DFT results

We ran DFT (r2SCAN) on a dilute Se impurity in MnP-type NiGe and found that its heat of solution of Se on Ge's site is 0.30 eV, its heat of solution of Se on Ge's site at saturation is 0.75 eV, its change of volume by one atom of Se on Ge's site is 3.5 Å³ and its binding energy of Se on Ge's site with a vacancy is 0.49 eV.